DFT results

Compound  Space group  Functional  Local magnetic moment on Cr [μB]
Hf3CrCo8  R3m  r²SCAN  3.25